DFT results

Crystal & Space group & Functional & Effective mass of conduction electrons within the a–b plane [m_0] & m$_e$* along c [m_0] \\
\hline
LuCl$_3$ & #148 & r2SCAN+rVV10 & 1.3 & 8.9 \\